a-InGaZnO₄ (low density, 5.24 g/cc), O atom (neighbours Ga at 1.82 Å (which has 4 O), Ga at 1.85 Å (4 O), Ga at 2.01 Å (4 O); 2.6 Å from the defect) at interstitial H (charge -1; as H on metal; nearest metals Ga at 1.6 Å, In at 2.7 Å, Ga at 2.7 Å, Ga at 2.9 Å and Zn at 2.9 Å) / LAK on r2SCAN geometries (remark: such values missed their lab check; a learned potential made the glass; usually not the lowest form at this charge) / NQCC C_Q for ¹⁷O: 4.79 MHz / quadrupolar asymmetry parameter ηQ: 0.70